First-principles data

trigonal YbZn2P2 (P-3m1) by r2SCAN (remark: doubtful: the average over energy may be far from the value at the Fermi level itself, and can even change the other way) -> average DOS within approximately ±0.2 eV of the Fermi level 1.392 states/eV per atom
tetragonal RuPd3Ge2Si2 (P4mm) by r2SCAN -> average DOS within approximately ±0.2 eV of the Fermi level 0.180 states/eV per atom, near-EF spin polarization 18.57 %, largest atomic spin magnetic moment 0.587 Bohr magnetons
monoclinic TiH4 (C2/c), external pressure of 2 GPa by rev-vdW-DF2 -> average DOS within approximately ±0.2 eV of the Fermi level 0.099 states/eV per atom
TiC (P-6m2) by SCAN -> average DOS within approximately ±0.2 eV of the Fermi level 0.179 states/eV per atom, average electron speed at the Fermi level 2.494 10⁵ m/s
tetragonal Hf2PdAs4 (P-4m2) by MVS -> average DOS within approximately ±0.2 eV of the Fermi level 0.355 states/eV per atom
tetragonal ZrPt5Ag2 (I4/mmm) by OFR2 -> average DOS within approximately ±0.2 eV of the Fermi level 0.613 states/eV per atom
tetragonal Co4Pt5 (I4/mmm) by LDA -> average DOS within approximately ±0.2 eV of the Fermi level 1.059 states/eV per atom, near-EF spin polarization -33.56 %, largest atomic spin magnetic moment 1.767 Bohr magnetons
monoclinic LaYFe2CSi2 (Cm), uniaxial strain ∥ [010]: +2.4% by HSE06 -> average DOS within approximately ±0.2 eV of the Fermi level 0.288 states/eV per atom, energy relative to the unstrained structure 6.461 meV per atom, stress along the uniaxial loading direction (positive for tension) 5.294 GPa